First-principles data

the Bethe-Salpeter equation for an X-ray absorption spectrum (on r2SCAN's bands) predicts that S₂N₂ (disulfur dinitride) (space group P2₁/c) has a BSE-calculated cross-section σ at the first peak of the nitrogen K-edge NEXAFS spectrum of 3.43 Mb.

the Bethe-Salpeter equation for an X-ray absorption spectrum (on r2SCAN's bands) predicts that CeMgSbN (space group P4/nmm) has a BSE-calculated cross-section σ at the first peak of the nitrogen K-edge NEXAFS spectrum of 2.46 Mb.

the Bethe-Salpeter equation for an X-ray absorption spectrum (on r2SCAN's bands) gives CdGaON (space group Pca2₁) a BSE-calculated cross-section σ at the first peak of the nitrogen K-edge NEXAFS spectrum of 0.95 Mb.

the Bethe-Salpeter equation for an X-ray absorption spectrum (on r2SCAN's bands) predicts that SrWN₃ (space group P1) (remark: at one of N's 6 sites) has a BSE-calculated cross-section σ at the first peak of the nitrogen K-edge NEXAFS spectrum of 1.77 Mb.

the Bethe-Salpeter equation for an X-ray absorption spectrum (on r2SCAN's bands) gives Li₃BN₂ (lithium boron nitride) (space group P4₂/mnm) a BSE-calculated cross-section σ at the first peak of the nitrogen K-edge NEXAFS spectrum of 3.71 Mb.

the Bethe-Salpeter equation for an X-ray absorption spectrum (on r2SCAN's bands) gives beta-tantalum oxynitride (space group P2₁/c) a BSE-calculated cross-section σ at the first peak of the nitrogen K-edge NEXAFS spectrum of 1.39 Mb.

the Bethe-Salpeter equation for an X-ray absorption spectrum (on r2SCAN's bands) predicts that ZnAlON (space group Pmc2₁) has a BSE-calculated cross-section σ at the first peak of the nitrogen K-edge NEXAFS spectrum of 2.37 Mb.

the Bethe-Salpeter equation for an X-ray absorption spectrum (on r2SCAN's bands) gives Ca₂VN₃ (space group C2/c) (remark: at one of N's 4 sites) a BSE-calculated cross-section σ at the first peak of the nitrogen K-edge NEXAFS spectrum of 1.97 Mb.

the Bethe-Salpeter equation for an X-ray absorption spectrum (on r2SCAN's bands) predicts that wurtsalt ZnZrN₂ (remark: at one of N's 2 sites) has a BSE-calculated cross-section σ at the first peak of the nitrogen K-edge NEXAFS spectrum of 1.81 Mb.

the Bethe-Salpeter equation for an X-ray absorption spectrum (on r2SCAN's bands) predicts that ZnAl2GeN4 (space group I-42m) has a BSE-calculated cross-section σ at the first peak of the nitrogen K-edge NEXAFS spectrum of 2.84 Mb.

the Bethe-Salpeter equation for an X-ray absorption spectrum (on r2SCAN's bands) gives Ca4TiN4 (space group P-1) (remark: at one of N's 4 sites) a BSE-calculated cross-section σ at the first peak of the nitrogen K-edge NEXAFS spectrum of 1.68 Mb.

the Bethe-Salpeter equation for an X-ray absorption spectrum (on r2SCAN's bands) predicts that Cd(NH₂)I (space group Pnma) has a BSE-calculated cross-section σ at the first peak of the nitrogen K-edge NEXAFS spectrum of 2.74 Mb.

the Bethe-Salpeter equation for an X-ray absorption spectrum (on r2SCAN's bands) gives MgGa₂SnN₄ (space group Pmn2₁) (remark: at one of N's 3 sites) a BSE-calculated cross-section σ at the first peak of the nitrogen K-edge NEXAFS spectrum of 1.50 Mb.